DFT results

With r²SCAN, we obtain for tetragonal MnCo5Ga2(001) surface (P4/mmm, tetragonal) a surface energy γ of 2.23 J m-2.
With r²SCAN, we obtain for the (100) surface of In2Ga4O9 (C2/m) a surface energy γ of 0.57 J m-2.
Calculations on AlB2-type YB2(0001) surface with r²SCAN yield a surface energy γ of 2.81 J m-2.
Calculations on tetragonal Cr2Mn3Ga(103) surface (P4/mmm, tetragonal) with r²SCAN yield an electron work function of 4.55 eV.